Computed values

amorphous In-Ga-Zn oxide (In:Ga:Zn = 2:1:1), 13 O atoms (those within 4 Å of the defect) at an O vacancy holding one H (charge -1; as H on metal; the missing O was bonded to 3 In and 1 Zn; nearest metals In at 1.8 Å, In at 2.1 Å, Zn at 2.2 Å, In at 2.3 Å and Ga at 3.2 Å) / r2SCAN (remark: not checked against measurements; a learned potential made the glass; it may ionize in a larger cell; metals trap two of the electrons, and in HSE06 such forms are almost never as stable as charge +1; without the cell's charged background, about 0.2 eV higher per unit of positive charge) / mean O 1s binding energy shift in the initial-state approximation, relative to the same atoms without the defect: 0.00 eV
amorphous Ga-Zn mixed oxide with a molar Ga-to-Zn ratio of 5:1, Ga atom (bonded to 4 O at 1.81 to 1.87 Å) (the 3rd highest in coupling of 3 such), undefected host, quenched structure no. 5 / r2SCAN with semicore states (remark: such values missed their lab check; a learned potential made the glass) / C_Q(⁷¹Ga): -16.9 MHz